Computed values

Task: estimate the DFT (r2SCAN) result for the (1 0 5) face of Fe-Pt-Zn compound Fe4Pt5Zn (space group P4/mmm) (slab: large).
Answer: adsorption energy of N by r2SCAN 0.04 eV, adsorption energy of O by r2SCAN -0.30 eV and adsorption energy of N less that of O by r2SCAN 0.35 eV

Task: estimate the DFT (r2SCAN) result for the (1 1 1) face of Fe6Ga2B (iron gallium boride) (space group Fm-3m) (slab: large).
Answer: adsorption energy of N by r2SCAN -0.35 eV, adsorption energy of O by r2SCAN -0.96 eV and adsorption energy of N less that of O by r2SCAN 0.611 eV